single Ru atom adsorbed on Cu(100) at a biaxial strain of −1.5% / transition-state theory on PBEsol with r²SCAN+rVV10's prefactor (remark: not checked against measurements) / hop frequency per pathway in the easiest direction at 25 °C 0.0041 s⁻¹ / hop frequency per pathway in the easiest direction at 100 °C 4.2 s⁻¹ / hop frequency per pathway in the easiest direction at 250 °C 11000 s⁻¹ / hop frequency per pathway in the easiest direction at 400 °C 900000 s⁻¹
single Mo adatom on the Ru(0001) surface whose outermost layer is one-quarter Pd / transition-state theory on PBEsol with r²SCAN+rVV10's prefactor (remark: not checked against measurements; the added element's arrangement is assumed) / hop frequency per pathway in the easiest direction at 25 °C 9.1e-14 s⁻¹ / hop frequency per pathway in the easiest direction at 100 °C 1.3e-08 s⁻¹ / hop frequency per pathway in the easiest direction at 250 °C 0.0095 s⁻¹ / hop frequency per pathway in the easiest direction at 400 °C 17 s⁻¹
single Mo adatom on the W(110) surface whose outermost layer is one-quarter Ga / transition-state theory on RPBE with r²SCAN+rVV10's prefactor (remark: not checked against measurements; the added element's arrangement is assumed) / hop frequency per pathway in the easiest direction at 25 °C 6.6e-13 s⁻¹ / hop frequency per pathway in the easiest direction at 100 °C 5.5e-08 s⁻¹ / hop frequency per pathway in the easiest direction at 250 °C 0.023 s⁻¹ / hop frequency per pathway in the easiest direction at 400 °C 30 s⁻¹